Simulation summary

When a Fe_Hf center in HZO (HfZrO₄) (Pc, no. 7) (spin-polarized, total moment 4 μB at charge state +2 and 5 μB at charge state +1, not the lowest-energy structure but a metastable one at charge state +1) is calculated with HSE06 (remark: the same atoms are lower as another defect; a lower electronic state was found; such values missed their lab check), the relaxation energy (charge +2, from the geometry of charge +1) is 0.99 eV, the Huang Rhys factor (charge +2, from the geometry of charge +1) is 25, the effective phonon energy (charge +2, along the +2/+1 configuration coordinate) is 33 meV, the relaxation energy (charge +1, from the geometry of charge +2) is 1.28 eV, the Huang Rhys factor (charge +1, from the geometry of charge +2) is 37 and the effective phonon energy (charge +1, along the +2/+1 configuration coordinate) is 30 meV. We ran HSE06 on the Cl_C-V_Si complex in 4H-silicon carbide (C_h–Si_k site pair, total magnetization 1 μ_B (q = 0) and 0 μ_B (q = -1)) (remark: such values missed their lab check) and found that its relaxation energy (charge 0, from the geometry of charge -1) is 0.35 eV, its Huang Rhys factor (charge 0, from the geometry of charge -1) is 5.1, its effective phonon energy (charge 0, along the 0/-1 configuration coordinate) is 60 meV, its relaxation energy (charge -1, from the geometry of charge 0) is 0.40 eV, its Huang Rhys factor (charge -1, from the geometry of charge 0) is 5.5 and its effective phonon energy (charge -1, along the 0/-1 configuration coordinate) is 65 meV.